First-principles data

individual platinum atom on a bare (0001)-oriented alpha-Al2O3 substrate by HSE06//r2SCAN+rVV10 (remark: the same calculation in r2SCAN+rVV10 missed its lab check on barriers) => hopping diffusion barrier in the easiest direction 0.558 eV